cubic ZnSe (space group F-43m), Ca substituting for Zn at the (111) coherent twin boundary, rotation-type twin, total supercell charge 0; DFT (r2SCAN) (remark: not checked against measurements); segregation energy at the site closest to the fault plane (negative = bound): -0.032 eV; segregation energy at the lowest-energy site near the fault (negative = bound): -0.065 eV; change in fault energy per 1% of sites, estimated for a dilute random solid solution: -0.9 mJ/m²
substitutional Ga at the Ir site 0.6 Å below the Si-terminated IrSi(011) surface, cell edges b₀ < a₀ < c₀, Ga sits off the site in the optimized structure; r²SCAN+rVV10 on rescaled rev-vdW-DF2 geometries (remark: the same calculation in rev-vdW-DF2 missed its lab check on pure metals; reference state: a whole plane shifted sideways, so it may depend on the slab's size); segregation energy E<sub>seg</sub> with respect to the same type of site at a depth of 3.5 Å (negative if this site is favoured): -0.40 eV
CoSi(100) slab with one C atom substituted at the Co site 0.9 Å below its Co/Si-terminated surface, off-site relaxation of C; RPBE on rescaled rev-vdW-DF2 geometries (remark: the same calculation in rev-vdW-DF2 missed its lab check on pure metals; reference state: run without spin, though it may be magnetic); segregation energy E<sub>seg</sub> with respect to the same type of site at a depth of 4.3 Å (negative if this site is favoured): -1.53 eV
Ge (space group Fd-3m), Sb on Ge's site at the extrinsic stacking fault on (111), charge +1; r²SCAN (VASP) (remark: not checked against measurements); segregation energy at the site closest to the fault plane (negative = bound): -0.024 eV; segregation energy at the lowest-energy site near the fault (negative = bound): -0.054 eV
cubic W (space group Im-3m), Be substituting for W at the (112) coherent twin boundary; PBEsol on r²SCAN geometries (remark: not checked against measurements); segregation energy at the site closest to the fault plane (negative = bound): 0.244 eV; segregation energy at the lowest-energy site near the fault (negative = bound): -0.264 eV
cubic Al (space group Fm-3m), Al-site Mn at the energy barrier top for 1/6[11-2] shear on (111); RPBE on r²SCAN geometries (remark: not checked against measurements); segregation energy at the site closest to the fault plane (negative = bound): 0.111 eV; segregation energy at the lowest-energy site near the fault (negative = bound): -0.005 eV
Ru (space group Fm-3m), Co on Ru's site at the intrinsic stacking fault on (111); PBEsol on r²SCAN geometries (remark: not checked against measurements; this method finds another magnetic state); segregation energy at the site closest to the fault plane (negative = bound): 0.063 eV; segregation energy at the lowest-energy site near the fault (negative = bound): -0.011 eV
InSb (space group F-43m), Si on In's site at the intrinsic stacking fault on (111), charge +1; PBEsol on rescaled r²SCAN geometries (VASP) (remark: not checked against measurements; the reference site may not be converged; uncertain by about 0.005 eV from the potential step across the fault); dopant segregation energy at the site closest to the fault plane, taken from the side of the polar fault with the lower dopant energy, negative values meaning segregation is favored: 0.005 eV; minimum segregation energy over sites near the planar fault, for the side of the polar fault on which the defect has the lower energy, negative if bound to the fault: 0.000 eV
hexagonal CdS (space group P6<sub>3</sub>mc), Zn solute atom at an Cd lattice site near the I2 SF on (0001), q = 0; DFT (r2SCAN) (remark: not checked against measurements); segregation energy at the site closest to the fault plane (negative = bound): -0.002 eV; segregation energy at the lowest-energy site near the fault (negative = bound): -0.005 eV; change in fault energy per 1% of sites, estimated for a dilute random solid solution: -0.3 mJ/m²
Rh (space group Fm-3m), Bi on Rh's site at the coherent twin boundary on (111); RPBE on r²SCAN geometries (remark: not checked against measurements); segregation energy at the site closest to the fault plane (negative = bound): -0.034 eV; segregation energy at the lowest-energy site near the fault (negative = bound): -0.039 eV
cubic InP (space group F-43m), B substituting for In at an intrinsic stacking fault (ISF) on (111), q = 0; r²SCAN (VASP) (remark: not checked against measurements); segregation energy at the site closest to the fault plane (negative = bound): 0.040 eV; segregation energy at the lowest-energy site near the fault (negative = bound): -0.015 eV
hexagonal GaN (space group P6<sub>3</sub>mc), interstitial sodium atom at an I₂-type stacking fault on (0001), q = +1; HSE06 on r²SCAN geometries (remark: not checked against measurements); minimum segregation energy over sites in the planar fault, for the side of the polar fault on which the defect has the lower energy, negative if bound to the fault: 0.940 eV; minimum segregation energy over sites near the planar fault, for the side of the polar fault on which the defect has the lower energy, negative if bound to the fault: 0.001 eV
cubic GaAs (space group F-43m), boron at a substitutional gallium site at the extrinsic stacking fault on the (111) plane, q = 0; PBEsol on rescaled r²SCAN geometries (VASP) (remark: not checked against measurements); segregation energy at the site closest to the fault plane (negative = bound): -0.005 eV; segregation energy at the lowest-energy site near the fault (negative = bound): -0.011 eV
ZnO (space group P63mc), N on O's site at the prismatic stacking fault on (11-20), with a shift of 1/2[1-101], charge -1; DFT (r2SCAN) (remark: not checked against measurements); segregation energy at the site closest to the fault plane (negative = bound): 0.166 eV; segregation energy at the lowest-energy site near the fault (negative = bound): -0.042 eV
cubic BN (space group F-43m), He interstitial at the (111) coherent twin boundary, rotation-type twin, total supercell charge 0; HSE06 on r²SCAN geometries (remark: not checked against measurements); ΔE<sub>seg</sub>, most favourable site in the fault, negative values favouring segregation: -0.732 eV
cubic Si (space group Fd-3m), Ni interstitial at the (111) coherent twin boundary, q = 0; r²SCAN (VASP) (remark: not checked against measurements); ΔE<sub>seg</sub>, most favourable site in the fault, negative values favouring segregation: -0.347 eV
cubic Cu (space group Fm-3m), As substituting for Cu at the (111) coherent twin boundary; DFT (r2SCAN) (remark: not checked against measurements); segregation energy at the site closest to the fault plane (negative = bound): -0.077 eV
cubic AlRu (space group Pm-3m), W_Al at the (112) APB, displacement vector 1/2[11-1], after lateral displacement from the ideal structure; RPBE on r²SCAN geometries (remark: not checked against measurements; may be too low, as whole planes slid); segregation energy at the site closest to the fault plane (negative = bound): 0.456 eV; segregation energy at the lowest-energy site near the fault (negative = bound): 0.331 eV
In in place of one Rh atom 0.8 Å below the Si-terminated MnP-type RhSi(011) surface, axes b < a < c, In relaxes off the site; RPBE on rescaled rev-vdW-DF2 geometries (remark: the same calculation in rev-vdW-DF2 missed its lab check on pure metals; reference state: a whole plane shifted sideways, so it may depend on the slab's size); segregation energy E<sub>seg</sub> with respect to the same type of site at a depth of 3.3 Å (negative if this site is favoured): -1.13 eV
cubic AlRh (space group Pm-3m), V_Al at the (110) APB, displacement vector 1/2[1-11], after lateral displacement from the ideal structure; RPBE on r²SCAN geometries (remark: not checked against measurements; the reference site may not be converged); segregation energy at the site closest to the fault plane (negative = bound): 1.086 eV; segregation energy at the lowest-energy site near the fault (negative = bound): 0.455 eV
cubic Ir (space group Fm-3m), Ir-site Ge at the energy barrier top for 1/6[11-2] shear on (111); RPBE on r²SCAN geometries (remark: not checked against measurements); segregation energy at the site closest to the fault plane (negative = bound): -0.256 eV
δ-Ni<sub>2</sub>Si(100) slab in which one Si atom 0.6 Å below the Ni-terminated surface is replaced by I, cell edges b₀ < a₀ < c₀, I sits off the site in the optimized structure; rev-vdW-DF2 (remark: this method missed its lab check on pure metals; reference state: a host atom moved far off its site); segregation energy E<sub>seg</sub> with respect to the same type of site at a depth of 3.5 Å (negative if this site is favoured): -3.76 eV
cubic Ag (space group Fm-3m), S substituting for Ag at an intrinsic stacking fault (ISF) on (111); PBEsol on rescaled r²SCAN geometries (VASP) (remark: not checked against measurements); segregation energy at the site closest to the fault plane (negative = bound): -0.079 eV
hexagonal SiC (space group P6<sub>3</sub>mc), substitutional Tl on the Si site at the (5,3) triple Shockley stacking fault on the (0001) plane, 4H stacking, Zhdanov indices ordered towards the Si face, total charge -1 e; PBEsol on rescaled r²SCAN geometries (VASP) (remark: not checked against measurements; uncertain by about 0.01 eV from the potential step across the fault); segregation energy (on the site nearest the fault plane, negative if bound, from the bulk's hexagonal site, from the side of the polar fault on which the guest's energy is lower): 0.127 eV; segregation energy (on the lowest site near the fault, negative if bound, from the bulk's hexagonal site, from the side of the polar fault on which the guest's energy is lower): 0.052 eV
cubic Au (space group Fm-3m), Au vacancy at the energy maximum along the 1/6[11-2] slip on (111); RPBE on r²SCAN geometries (remark: not checked against measurements); segregation energy at the site closest to the fault plane (negative = bound): 0.071 eV; segregation energy at the lowest-energy site near the fault (negative = bound): 0.002 eV
hexagonal Hf (space group P6<sub>3</sub>/mmc), Sn solute atom at an Hf lattice site near the I2 SF on (0001); PBEsol on r²SCAN geometries (remark: not checked against measurements); segregation energy at the site closest to the fault plane (negative = bound): -0.444 eV
cubic ZnTe (space group F-43m), Li interstitial at the (111) coherent twin boundary, rotation-type twin, total supercell charge +1; DFT (r2SCAN) (remark: not checked against measurements); minimum segregation energy over sites in the planar fault, for the side of the polar fault on which the defect has the lower energy, negative if bound to the fault: -0.031 eV
cubic Mo (space group Im-3m), Mo-site Pd at the energy barrier top for 1/2[11-1] shear on (112); PBEsol on r²SCAN geometries (remark: not checked against measurements); segregation energy at the site closest to the fault plane (negative = bound): -0.990 eV
hexagonal AlN (space group P6<sub>3</sub>mc), V_N at the (10-10) IDB*, q = +1; HSE06 on r²SCAN geometries (remark: not checked against measurements); segregation energy at the site closest to the fault plane (negative = bound): -0.206 eV
hexagonal TaSi<sub>2</sub> (space group P6<sub>2</sub>22), Ge substituting for Ta at the (0001) stacking fault, fault vector 1/6[2-1-10]; DFT (r2SCAN) (remark: not checked against measurements; a lower structure may be missing); segregation energy at the site closest to the fault plane (negative = bound): -0.169 eV; change in fault energy per 1% of sites, estimated for a dilute random solid solution: 0.3 mJ/m²
Ta (space group Im-3m), interstitial B at the coherent twin boundary on (112), after sliding sideways from the ideal structure; PBEsol on r²SCAN geometries (remark: not checked against measurements; may be too low, as whole planes slid; may not be converged with the cell's size); ΔE<sub>seg</sub>, most favourable site in the fault, negative values favouring segregation: -0.566 eV
tetragonal WSi<sub>2</sub> (space group I4/mmm), S substituting for Si at the (110) stacking fault, fault vector 1/4[1-11]; DFT (r2SCAN) (remark: not checked against measurements); segregation energy at the site closest to the fault plane (negative = bound): 0.390 eV; segregation energy at the lowest-energy site near the fault (negative = bound): 0.020 eV